Computed values

| crystal | symmetry | case | theory | remark | result |
|---|---|---|---|---|---|
| La2Zr2O7 | Cmc21 | holes | HSE06+SOC | The holes are so heavy that they may hop rather than move in bands, which the calculation assumes | Seebeck coefficient (1e+18 cm⁻³ doping, 900 K) 866 μV K⁻¹; Seebeck coefficient (1e+19 cm⁻³ doping, 900 K) 668 μV K⁻¹; Seebeck coefficient (1e+20 cm⁻³ doping, 900 K) 470 μV K⁻¹; Seebeck coefficient (1e+21 cm⁻³ doping, 900 K) 273 μV K⁻¹ |
| Ba2Gd(CO3)2F3 | Pbcn | - | r2SCAN and HSE06 | - | vibrational frequency with the highest IR intensity 1511 cm^-1; infrared intensity IIR of the strongest IR-active phonon 2278 km/mol; summed IR intensity ΣI_IR 8159 km/mol; highest infrared-active longitudinal optical mode frequency 1587 cm^-1 |
| CoMnSc2O6 | P21/c | at 600 K | r2SCAN+U | - | phononic part of the thermal conductivity 2.6 W m⁻¹ K⁻¹; isotopically pure lattice thermal conductivity 2.6 W m⁻¹ K⁻¹; lattice thermal conductivity at a grain size of 100 nm 2.4 W m⁻¹ K⁻¹; lattice thermal diffusivity αL 0.67 mm²/s; CV/V 3.83 MJ/(m³ K); heat-capacity-weighted anharmonic linewidth (% of frequency) 6.7 |
| NiCrO4·H2O | C2/c | - | r2SCAN+U | - | averaged Ni self-IFC 197 N/m; averaged Cr self-IFC 985 N/m; averaged O self-IFC 332 N/m; averaged H self-IFC 244 N/m |
| Mg(IO3)2 | P21 | - | r2SCAN | signs depend on the cell's orientation | piezoelectric modulus e14 0.09 C/m2; piezoelectric modulus e16 0.69 C/m2; piezoelectric modulus e21 0.70 C/m2; piezoelectric modulus e22 1.00 C/m2; piezoelectric modulus e23 0.82 C/m2; piezoelectric modulus e25 0.07 C/m2 |
| α-ZnAl2S4 | - | hole carriers | HSE06+SOC | - | Seebeck coefficient (1e+18 cm⁻³ doping, 300 K) 691 μV K⁻¹; Seebeck coefficient (1e+19 cm⁻³ doping, 300 K) 492 μV K⁻¹; Seebeck coefficient (1e+20 cm⁻³ doping, 300 K) 295 μV K⁻¹; Seebeck coefficient (1e+21 cm⁻³ doping, 300 K) 107 μV K⁻¹ |
| ZrTe5 | Cm | hole carriers | r2SCAN+SOC | The undoped crystal's own electrons and holes change the coefficient by 10 μV/K or more up to 10¹⁸ per cm³ at 300 K, up to 10¹⁹ at 600 K and up to 10²⁰ at 900 K, and the second set's often at heavier doping and lower temperature too. Those values hang on the gap, and on giving electrons and holes the same relaxation time. r2SCAN usually makes a gap too narrow. HSE06 gives these bands a gap of 0.29 eV | Seebeck coefficient (1e+18 cm⁻³ doping, 600 K) 46 μV K⁻¹; Seebeck coefficient (1e+19 cm⁻³ doping, 600 K) 211 μV K⁻¹; Seebeck coefficient (1e+20 cm⁻³ doping, 600 K) 156 μV K⁻¹; Seebeck coefficient (1e+21 cm⁻³ doping, 600 K) 48 μV K⁻¹ |
| LaBi3Ti3O12 | Pc | - | r2SCAN | without LO-TO splitting | highest phonon wavenumber at q = 0 (without LO–TO splitting) 850 cm^-1 |